crystal	symmetry	theory	result
orthorhombic HfZrPtCu	Amm2	r2SCAN meta-GGA	spontaneous magnetization 0.046 T; Fermi-level spin polarization 15 %
trigonal Ca₆IrAu	P3̄1c	r2SCAN meta-GGA	Ca 3d partial density of states at the Fermi level per eV per Ca atom 0.45; Ir 5d partial density of states at the Fermi level per eV per Ir atom 0.14; Au 5d partial density of states at the Fermi level per eV per Au atom 0.025